Calculated properties

H interstitial defect in amorphous InGaZnO4, cooling rate = 3 K/ps, EF at CBM, ½H2 as reference state, 168-atom structure no. 2
functional: HSE06 (relaxed in HSE06)
remark: a learned potential made the glass; not checked against measurements
lowest defect formation energy over all sites, charge state +1: -0.93 eV
ΔEf(q = -1) at the lowest-energy site, with q = -1 limited to the hydride: 0.88 eV
formation energy E_f at the most favorable site for OH with two neighboring trapped electrons at charge -1: 0.45 eV